DFT-r2SCAN run on InBi (indium bismuthide) (space group P-6m2), -1% axial strain in the [0001] direction (remark: doubtful: the k-mesh, or the interpolation on it, may be too coarse) finished: density of states within about 0.2 eV of the Fermi level = 0.521 states/eV per atom, energy relative to the unstrained cell = 0.546 meV/atom, uniaxial stress, positive in tension = -0.542 GPa